monoclinic hafnium oxide (space group P2_1/c), defect pair of a tantalum atom occupying a hafnium lattice site and a carbon atom occupying an oxygen lattice site, net charge -1, at the O lattice position having 4 Hf atoms 2.14 to 2.25 Å away by r2SCAN (remark: such values missed their lab check, which had only other elements; the frozen core may make Hf's shifts 10 to 20% too large) -> initial-state shift in Hf 4f core-electron binding energy (ΔCEBE) from its perfect-crystal value, for a single atom 2.6 Å from the defect center -0.67 eV, initial-state shift in Hf 4f core-electron binding energy (ΔCEBE) from its perfect-crystal value, for a single atom 2.7 Å from the defect center -0.64 eV, initial-state shift in Hf 4f core-electron binding energy (ΔCEBE) from its perfect-crystal value, for a single atom 3.0 Å from the defect center -0.54 eV